Formula	Space group	Functional	Remark	Average electron effective mass [m_0]
SrCaMo2O8	I-4	DFT (PBEsol)	-	2.65
Ag2ZnCl4	I-42m	hybrid DFT (HSE06)	-	0.40
ordered Lu2Se2.5S0.5	P-1	DFT (PBEsol)	doubtful	0.37
NaBa2CsCl6	R3	LMBJ	-	2.34
HgMg2S2Te	P3m1	hybrid DFT (HSE06)	-	0.12
MgZnHgCl6	Cm	r2SCAN+D3(BJ)	-	0.60
Na2Mg2SbBi	P4mm	DFT (r2SCAN)	-	0.12
CuCdScS3	Cm	DFT (PBEsol)	-	0.33
Ba2SrCaS4	P2/m	sX-LDA	doubtful	0.42
LiSi2P3	Imm2	DFT (r2SCAN)	-	0.32
CdN6	C2	optB88-vdW	doubtful	0.77
MgCd2ZnO4	R3m	mBJ	-	0.38
CsTlHfF6	P312	vdW-DF3-opt2	-	1.30
Cd2Al3InO8	R-3m	DFT (r2SCAN)	-	0.29
Be4Se3O	Amm2	AM05	-	0.37
Ag2SiTeO6	R3	hybrid DFT (HSE06)	-	0.33
Cu2YGaSe4	I-42m	DFT (r2SCAN)	-	0.66
HgInF5	Cmcm	DFT-LDA	-	0.37
CsKTlTaSe4	I222	DFT (PBEsol)	-	0.96
Li4SrN2	I4_1/amd	PBEsol+D3	-	0.26
Rb2ZnSnTe4	I-42m	DFT (r2SCAN)	-	0.36
AuScS2	R-3m	DFT (PBEsol)	doubtful	0.38
GaBrI2	C2/m	DFT-LDA	-	0.38
KLiMg3O4	Cm	BEEF-vdW	-	0.40
LiCuTe	F-43m	mBJ	-	0.22
Mg3Zn3HfO8	C2/m	r2SCAN+D3(BJ)	-	0.30
MgGa2GeN4	Pmm2	DFT (PBEsol)	-	0.18
SrCaZn2Cl8	I-4	SOGGA	-	0.40
Ba2SbNbO6	C2/m	hybrid DFT (HSE06)	doubtful	0.50
InAlS3	C2/m	DFT-LDA	-	0.53
GaAl5NAs5	P3m1	DFT (r2SCAN)	-	0.12
NaAlH4	Cmcm	hybrid DFT (HSE06)	-	0.85